Compound  Symmetry  Functional  Total DOS at the Fermi energy calculated with SOC [per eV per atom]
Cu2GeTe2Se  #36  r²SCAN+rVV10  0.08